Crystal & Space group & System & Theory & Remark & ΔE$_{sub}$ [eV] \\
\hline
CuAu-ordered CuInS2 & P-4m2 & Pt substituting for Cu, 1 in 8 & MACE-MPA-0 (machine-learned potential) & - & 1.1 \\
rhombohedral GaS & #166 & $\mathrm{Te_{S}}$, 1 in 26 & LDA & doubtful: it includes the strain energy of another functional's geometry & 1.2 \\
trigonal Zr$_2$Pt$_3$Se$_{10}$ & #164 & $\mathrm{As_{Se}}$ (site 4 of 5), 1 in 30 & rVV10 & - & 1.5 \\
Sr2ZnAl3 & Cm & Ca substituting for Sr (site 2 of 2), 1 in 8 & r2SCAN+SOC & doubtful: it includes the strain energy of another functional's geometry & -0.1 \\
tetragonal HfRh$_4$Zn$_2$Si & #123 & $\mathrm{As_{Si}}$, 1 in 4 & optPBE-vdW & doubtful: it includes the strain energy of another functional's geometry & 1.3 \\
tetragonal Ba$_2$AuInO$_4$ & #123 & $\mathrm{Al_{In}}$, 1 in 4 & r²SCAN & - & -3.6 \\
rhombohedral NiCu$_2$Al$_2$ & #160 & $\mathrm{Ga_{Al}}$ (next to 6 Al and 6 Cu), 1 in 14 & r2SCAN+rVV10 & - & 0.2 \\
hexagonal V$_2$NAs & #194 & $\mathrm{Sn_{V}}$, 1 in 16 & HSE & - & 5.6 \\